Cr₃Ni (No. 65) by DFT (r2SCAN) → bare conduction-electron plasma energy E_p 2.79 eV, minimum unscreened plasma energy over polarizations 2.38 eV, first (lowest) plasmon energy 12.48 eV, total solar absorptance of an opaque surface 44 %, fraction of daylight transmitted by a 10-nm-thick film 16 %, width of the hyperbolic frequency range 0.00 eV
C₁₄H₁₂Ag₂N₂O₄ (No. 15) by r2SCAN+rVV10 → hole density-of-states effective mass 9.6 m_e, effective density of states for holes at T = 300 K 7.4e+20 cm⁻³, energy separation ΔE to the next valence band 0.00 eV
TiFeCuSn (F-43m) by DFT (r2SCAN) → ε_1 at 633 nm 8.2, ε_2 at 633 nm 15
Ba₄Ag₃Al (No. 25) by DFT (r2SCAN) → bare plasma frequency ω_pl 2.55 eV, root-mean-square Fermi velocity 3.76 ×10⁵ m/s, product of resistivity and mean free path 30.4 ×10⁻¹⁶ Ω m², ω_p,min 1.35 eV, ħω_p (max) 2.99 eV, electrical resistivity times electron mean free path (ρ·λ) for transport along the best axis 22.1 ×10⁻¹⁶ Ω m²